Calculated properties

formula, symmetry, case, method, remark, result
ordered Ba0.5Ca0.5AuP, P-3m1, -, PBEsol, -, isotropic shear modulus μ (Hill approximation) 39.90 GPa; aggregate Young's modulus Y (VRH) 101.1 GPa; elastic constant C11 158.8 GPa; elastic constant C12 55.81 GPa; elastic constant C13 42.42 GPa; elastic constant C33 86.74 GPa
MgIr2In, P4/mmm, -, LDA, -, volume per atom 15.3 Å³/atom
Mo3S4Se2, Cm, on the lattice of Hf3S4Se2, rVV10, -, density of states within about 0.2 eV of the Fermi energy 0.639 states/eV per atom; spin polarization near EF 15.69 %; max. atomic spin moment ms 0.860 Bohr magnetons
Y3Ru2Zn, P4/mmm, -, r²SCAN, -, volume per atom 20.7 Å³/atom
Ti2TaNbGe2, P-4m2, on the lattice of Sc2TaNbGe2, r²SCAN, -, density of states within about 0.2 eV of the Fermi energy 0.656 states/eV per atom; orientationally averaged unscreened plasma frequency 3.586 eV; in-plane Drude plasma frequency 4.014 eV; intraband plasma frequency ωp (E ∥ c) 2.521 eV; orientationally averaged ρλ figure of merit 15.59 10⁻¹⁶ Ω m²; product of resistivity and electron mean free path in the ab plane 13.63 10⁻¹⁶ Ω m²
BaO3, Aea2, at 2.5 GPa, r²SCAN, without LO-TO splitting, highest Γ-point phonon frequency 927 cm⁻¹
Ag4TiTe4, I-42m, -, HSE06, without LO-TO splitting, highest Γ-point phonon frequency 252 cm⁻¹
Ga4P3Bi, P-43m, -, MACE-MPA-0 (machine-learned potential), -, volume per atom 23.8 Å³/atom
ordered CaAg4Zn0.5Hg0.5, P-6m2, -, PBEsol, -, minimum optical phonon frequency ω_min at the Γ point (imaginary modes negative) 36.33 cm⁻¹
B3P2Sb, Imm2, +1.2% uniaxial strain along [100], HLE16, -, calculated smallest valence-to-conduction band gap at the same k-point 1.348 eV
MoVSe4, P-6m2, -, rVV10, -, enthalpy of formation -0.62 eV atom⁻¹
ordered ZnSe0.125Te0.875, P-42m, -, r²SCAN, without LO-TO splitting, highest Γ-point phonon frequency 206 cm⁻¹